compound	symmetry	system	functional	remark	Seebeck coefficient (1e+18 cm⁻³ doping, 900 K) [uV/K]	Seebeck coefficient (1e+19 cm⁻³ doping, 900 K) [uV/K]	Seebeck coefficient (1e+20 cm⁻³ doping, 900 K) [uV/K]	Seebeck coefficient (1e+21 cm⁻³ doping, 900 K) [uV/K]
ZrRhP	Pnma	electron carriers	HSE06 + SOC	-	-16	-18	-33	-51
Ca4Bi2Te	I-42d	hole carriers	r2SCAN + SOC	The undoped crystal's own electrons and holes change the coefficient by 10 μV/K or more up to 10¹⁸ per cm³ at 900 K, and the second set's often at heavier doping and lower temperature too. Those values hang on the gap, and on giving electrons and holes the same relaxation time. r2SCAN usually makes a gap too narrow. HSE06 gives these bands a gap of 1.19 eV	494	338	169	51